Task: estimate the MS0 result for W3Se2S3Te (Cm) (remark: doubtful: it includes the strain energy of another functional's geometry).
Answer: mixing energy relative to W₃Se₅Te and W₃S₅Te in the Cm structure -0.216 meV per atom

Task: estimate the vdW-DF result for monoclinic W₃SeS₄Te (Cm) (remark: doubtful: it includes the strain energy of another functional's geometry).
Answer: mixing energy relative to W₃Se₅Te and W₃S₅Te in the Cm structure -6.893 meV per atom